crystal	symmetry	functional	result
ErPt2Si2	P4/nmm	r2SCAN	resistivity times mean free path along worst axis 19.2 ×10⁻¹⁶ Ω m²
GaMg4Si3	Pmm2	r2SCAN	resistivity times mean free path along worst axis 23.1 ×10⁻¹⁶ Ω m²
AgIn3Pt12	P4/mmm	r2SCAN	resistivity times mean free path along worst axis 14.6 ×10⁻¹⁶ Ω m²
La2BiSe	R-3m	r2SCAN+rVV10	resistivity times mean free path along worst axis 25.1 ×10⁻¹⁶ Ω m²
Cu3MnS4	I-42m	r2SCAN	resistivity times mean free path along worst axis 17.2 ×10⁻¹⁶ Ω m²; spin polarisation of current 100 %
Ni2Sb2ScZr	I-42d	r2SCAN	resistivity times mean free path along worst axis 20.6 ×10⁻¹⁶ Ω m²
V11W2	R-3m	r2SCAN	resistivity times mean free path along worst axis 22.9 ×10⁻¹⁶ Ω m²
CaPtInGa	Cmc21	r2SCAN	resistivity times mean free path along worst axis 19.7 ×10⁻¹⁶ Ω m²